Calculated properties

At the PBEsol ΔSCF on r2SCAN+rVV10 geometries level, a Br atom (bonded to 2 Zn of the surface; accepting an H bond from O) of reacted HBr (split into Br (on Zn) and H (on O)) on fluorinated ZnO(101̄0) (wurtzite) with F at 11.9 per nm² (coverage = 0.75/nm2) (remark: not checked against measurements; the surface is metastable, as it has a lower form; other products may be lower) shows a core-level Br 3d5/2 binding-energy shift (relative to Br bonded to H in gaseous HBr) of -2.02 eV.